Task: estimate the HSE06 on r2SCAN geometries result for a Ga atom (bonded to 4 O; 3.36 Å from the defect) at interstitial H (charge -1; as H on metal; nearest metals Ga at 1.9 Å, In at 1.9 Å, Ga at 3.2 Å, Ga at 3.2 Å and Ga at 3.4 Å) in amorphous InGaZnO4 (remark: such values missed their lab check; a learned potential made the glass; usually not the lowest form at this charge; includes a lasting rearrangement of the glass).
Answer: quadrupole interaction constant C_Q of the ⁷¹Ga nucleus 14.0 MHz